evGW0@r2SCAN run on orthorhombic Cu₂ZnSnS₄ (space group Fmm2) finished: theoretical band gap = 0.65 eV
rev-vdW-DF2 run on trigonal Zr₂SnSe₆ (space group P3̄1m) finished: theoretical band gap = 0.00 eV
WC run on trigonal Tl₆OSe₂ (space group P3̄m1) finished: theoretical band gap = 0.29 eV
HSE06+D3(BJ) run on triclinic C₄H₆N₄O₃S₂ (space group P1̄), 4 GPa (remark: doubtful: the cell isn't fully relaxed) finished: theoretical band gap = 4.22 eV
PBEsol run on Pb2P2O5 (space group Immm) finished: theoretical band gap = 0.00 eV
HSE12s run on monoclinic PbCdSn₂Se₄ (space group P2/m) finished: theoretical band gap = 0.00 eV
sX-LDA run on trigonal W₂CoPt₂Si₄ (space group P3m1) finished: theoretical band gap = 0.00 eV
HISS run on hexagonal Sc₅Ge₃ (space group P6₃/mcm), +2.4% uniaxial strain parallel to [11̄00] finished: theoretical band gap = 0.00 eV